formula & symmetry & system & functional & remark & shortest In–O separation, defect charge -1 [angstrom] & indium displacement from the lattice site in the -1 charge state [angstrom] & shortest In–O separation, defect charge -2 [angstrom] & indium displacement from the lattice site in the -2 charge state [angstrom] \\
\hline
Aurivillius-phase SrBi2Ta2O9 & Cmc21 & In on Ta's site & r2SCAN & this charge state isn't settled & 2.05 & 0.17 & 2.07 & 0.05 \\